HSEsol run on RbVBr3 in P63/mmc finished: net magnetic moment μ = 0.60 μ_B/atom
HISS run on SnTeS4 in Pmn2_1, ultrathin sheet, 1L finished: CBM depth below vacuum = 4.96 eV
hybrid DFT (HSE06) run on Ti8N4O in P-4m2, neutral N interstitial, 26-atom cell finished: DOS near E_F (about ±0.4 eV) = 0.403 states/eV per atom
r2SCAN+D4 run on BaCu2O3 in Cmmm, neutral point defect Cu_i, 36-atom supercell finished: DOS near E_F (about ±0.4 eV) = 0.302 states/eV per atom
hybrid DFT (HSE06) run on Rb2InGaAs2O in P1 finished: length of lattice vector a = 12.64 angstrom, lattice constant b = 4.178 angstrom, lattice constant c = 8.142 angstrom, theoretical density = 4.680 g/cm³, mean nearest-neighbor separation = 2.458 angstrom, nearest-neighbor distance averaged over Ga atoms = 1.855 angstrom
r2SCAN+D3(BJ) run on CaTlTeI, point defect Se_I in a sheet, site fraction 1/9 finished: computed largest energy gap near the Fermi level = 2.261 eV, computed gap between the highest occupied and lowest unoccupied levels = 0.414 eV
DFT (LDA) run on In3Ga2Al3P8 in Pm, neutral P interstitial, 32-atom cell, from the pure elements (remark: doubtful: it includes the strain energy of another functional's geometry) finished: defect formation enthalpy ΔH_f = 2.68 eV
DFT (PBEsol) run on LaCrP2O8 in P-3, Sn substituting for P, 1 in 6 finished: substitution energy = 5.68 eV
r2SCAN+rVV10 run on Sr2CuGaO3S in P4/nmm, Sn substituting for Ga, 25% Sn (remark: doubtful) finished: total spin moment m_s of the cell = 0.250 μ_B, maximum atom-resolved spin moment = 0.034 μ_B
PET-OMat-S (machine-learned potential) run on TaMnCoGa in F-43m, point defect Fe_Co, site fraction 1/8 finished: substitution energy = 0.09 eV
OFR2 run on Ba3CaMg in Cmcm (remark: doubtful: it includes the strain energy of another functional's geometry) finished: ΔH_f = 0.04 eV/atom
hybrid DFT (HSE06) run on Ta2MnFe in P4/mmm, (110) surface, 4.3 Å film finished: WF = 4.60 eV
rVV10 run on Li2PtBr6 in P-31m (remark: doubtful) finished: electron band mass = 1.68 mₑ
DFT (r2SCAN) run on Ti4CuZn (110) in P4/mmm, 6.2 Å thick finished: WF = 4.10 eV
v2-sregTM run on VSn2 in P6422 finished: DOS near E_F (about ±0.2 eV) = 0.559 states/eV per atom, degree of spin polarisation around E_F = 11.91 %, maximum atom-resolved spin moment = 0.957 μ_B
rVV10 run on CaInCl3 in Cmcm, point defect Zn_In, site fraction 1/6 finished: total spin moment m_s of the cell = 1 μ_B, maximum atom-resolved spin moment = 0.417 μ_B
PBEsol+DMFT run on Fe3NiSi4 in R3, neutral point defect V_Ni, 32-atom supercell finished: largest long-lived d-shell local moment in the paramagnetic state = 0.654 μ_B, instantaneous d-shell moment (maximum over sites) = 1.732 μ_B
HSE12s run on D019 WCo3 (remark: doubtful: the cell isn't fully relaxed) finished: DOS near E_F (about ±0.4 eV) = 0.409 states/eV per atom, degree of spin polarisation around E_F = -13.67 %, maximum atom-resolved spin moment = 2.392 μ_B
DFT (r2SCAN) run on Cs2LiCoC6N6 in Fm-3m, neutral point defect V_C, 32-atom supercell finished: total spin moment m_s of the cell = 2 μ_B, maximum atom-resolved spin moment = 1.379 μ_B
PET-OMat-S (machine-learned potential) run on Ca3Mg2Al in Cmmm, neutral point defect V_Al, relative to the pure elements, supercell of 36 atoms finished: defect formation enthalpy ΔH_f = 0.84 eV
rSCAN run on BaIr4Si4 in I4/m, Al substituting for Si, 1 in 12 finished: DOS near E_F (about ±0.4 eV) = 0.265 states/eV per atom
hybrid DFT (HSE06) run on KNaEuNbO5 (100) in P4/nmm, 5.6 Å thick finished: maximum atom-resolved spin moment = 5.952 μ_B
DFT (PBEsol) run on NaBS2 in R-3c, point defect O_S (2-fold site), site fraction 1/24 finished: substitution energy = -3.04 eV
DFT (PBEsol) run on SrRhGa3 in I4mm finished: incompressibility = 74 GPa